First-principles data

At the r²SCAN with a full core hole level, an O atom (neighbours Ga at 1.93 Å (which has 4 O), Zn at 2.01 Å (5 O), Zn at 2.06 Å (4 O), In at 2.23 Å (6 O); 3.59 Å from the defect) at an O vacancy (charge +2; the missing O was bonded to 1 In and 3 Zn; nearest metals Zn at 2.0 Å, In at 2.2 Å, Zn at 2.4 Å, Zn at 2.7 Å and Zn at 3.3 Å) in amorphous InGaZnO4 (1 eV broadening, energy scale calibrated to ZnO's measured peak) (remark: not checked against measurements; a learned potential made the glass; includes a lasting rearrangement of the glass) shows a peak cross-section of the O K-edge absorption (1st of 4 peaks) of 1.36 Mb, a peak cross-section of the O K-edge absorption (2nd of 4 peaks) of 0.73 Mb, a peak cross-section of the O K-edge absorption (3rd of 4 peaks) of 0.60 Mb and a peak cross-section of the O K-edge absorption (4th of 4 peaks) of 0.42 Mb.

According to LAK with a full core hole on r²SCAN geometries, an O atom (neighbours Ga at 1.84 Å (which has 5 O), In at 2.10 Å (5 O), In at 2.11 Å (5 O)) in amorphous oxide with a metal composition of In:Ga:Zn = 5:1:3 (defect-free, melt-quenched sample 4, broadened by 1 eV, energy scale aligned to the experimental peak of ZnO) (remark: not checked against measurements; a learned potential made the glass) has a peak cross-section of the O K-edge absorption (1st of 3 peaks) of 0.98 Mb, a peak cross-section of the O K-edge absorption (2nd of 3 peaks) of 0.87 Mb and a peak cross-section of the O K-edge absorption (3rd of 3 peaks) of 0.79 Mb.

At the r²SCAN with half a core hole level, an O atom (of a hydroxyl; neighbours Ga at 1.85 Å (which has 4 O), Zn at 2.12 Å (5 O); H at 0.968 Å; 0.97 Å from the defect) at interstitial H (charge +1; as a hydroxyl; nearest metals Ga at 2.4 Å, Zn at 2.5 Å, Zn at 2.8 Å, Zn at 2.9 Å and Zn at 2.9 Å) in amorphous oxide with a metal composition of In:Ga:Zn = 1:3:2 (broadened by 1 eV, energy scale aligned to the experimental peak of ZnO) (remark: not checked against measurements; a learned potential made the glass) shows a peak cross-section of the O K-edge absorption (1st of 3 peaks) of 1.48 Mb, a peak cross-section of the O K-edge absorption (2nd of 3 peaks) of 0.90 Mb and a peak cross-section of the O K-edge absorption (3rd of 3 peaks) of 0.80 Mb.

According to r²SCAN with a full core hole, an O atom (neighbours Ga at 1.85 Å (which has 4 O), Ga at 1.85 Å (5 O), Ga at 2.08 Å (6 O)) in glassy Ga2O3 (defect-free, melt-quenched sample 1, broadened by 1 eV, energy scale aligned to the experimental peak of ZnO) (remark: not checked against measurements; a learned potential made the glass) has a peak cross-section of the O K-edge absorption (1st of 4 peaks) of 1.45 Mb, a peak cross-section of the O K-edge absorption (2nd of 4 peaks) of 0.62 Mb, a peak cross-section of the O K-edge absorption (3rd of 4 peaks) of 0.68 Mb and a peak cross-section of the O K-edge absorption (4th of 4 peaks) of 0.41 Mb.

According to r²SCAN with half a core hole, an O atom (neighbours Ga at 1.86 Å (which has 5 O), Zn at 1.98 Å (4 O), Zn at 2.16 Å (5 O), In at 2.21 Å (5 O)) in amorphous oxide with a metal composition of In:Ga:Zn = 3:1:2 (defect-free, melt-quenched sample 2, broadened by 1 eV, energy scale aligned to the experimental peak of ZnO) (remark: not checked against measurements; a learned potential made the glass) has a peak cross-section of the O K-edge absorption (1st of 3 peaks) of 1.29 Mb, a peak cross-section of the O K-edge absorption (2nd of 3 peaks) of 0.84 Mb and a peak cross-section of the O K-edge absorption (3rd of 3 peaks) of 0.93 Mb.

At the LAK with a full core hole on r²SCAN geometries level, an O atom (neighbours Zn at 1.97 Å (which has 4 O), Ga at 1.98 Å (5 O), Zn at 2.01 Å (4 O), Zn at 2.05 Å (4 O)) in amorphous oxide with a metal composition of In:Ga:Zn = 1:1:4 (defect-free, melt-quenched sample 2, broadened by 1 eV, energy scale aligned to the experimental peak of ZnO) (remark: not checked against measurements; a learned potential made the glass) shows a peak cross-section of the O K-edge absorption (1st of 3 peaks) of 0.97 Mb, a peak cross-section of the O K-edge absorption (2nd of 3 peaks) of 0.80 Mb and a peak cross-section of the O K-edge absorption (3rd of 3 peaks) of 0.72 Mb.

At the LAK with a full core hole on r²SCAN geometries level, an O atom (neighbours Ga at 1.82 Å (which has 4 O), Zn at 2.01 Å (5 O), In at 2.03 Å (5 O)) in amorphous oxide with a metal composition of In:Ga:Zn = 4:2:3 (defect-free, melt-quenched sample 4, broadened by 1 eV, energy scale aligned to the experimental peak of ZnO) (remark: not checked against measurements; a learned potential made the glass) shows a peak cross-section of the O K-edge absorption (1st of 2 peaks) of 1.04 Mb and a peak cross-section of the O K-edge absorption (2nd of 2 peaks) of 0.49 Mb.

At the r²SCAN with half a core hole level, the mean spectrum of 8 random O atoms in amorphous oxide with a metal composition of In:Ga:Zn = 5:1:6 (defect-free, melt-quenched sample 3, broadened by 1 eV, energy scale aligned to the experimental peak of ZnO) (remark: not checked against measurements; a learned potential made the glass) shows a peak cross-section of the O K-edge absorption (the only peak) of 0.99 Mb.